DFT results

According to HSE06, LaRhF₇ (No. 14) has a max abs(m) in Rh atomic spheres of 0.61 μB.
According to HSE06, huntite-type SmFe₃(BO₃)₄ (remark: 4f moments left out) has a max abs(m) in Fe atomic spheres of 4.08 μB.
At the HSE06 level, SrFeF5 (C2/c) shows a max abs(m) in Fe atomic spheres of 4.08 μB and a max abs(m) in F atomic spheres of 0.11 μB.
At the HSE06 level, Mg₉V₁₀O₂₄ (No. 2) shows a max abs(m) in V atomic spheres of 1.56 μB.
At the HSE06 level, ordered Sr₃.₅Ca₀.₅CoFe₃O₁₂ (No. 38) shows a max abs(m) in Fe atomic spheres of 3.52 μB, a max abs(m) in Co atomic spheres of 2.76 μB and a max abs(m) in O atomic spheres of 0.21 μB.
According to HSE06, Ba₂CeReO₆ (No. 12) has a max abs(m) in Re atomic spheres of 1.36 μB.
At the HSE06 level, CsCo₂PuBr₈ (No. 148) shows a max abs(m) in Pu atomic spheres of 4.80 μB and a max abs(m) in Co atomic spheres of 2.59 μB.
At the HSE06 level, NaCrU₂O₈ (No. 65) shows a max abs(m) in Cr atomic spheres of 2.49 μB.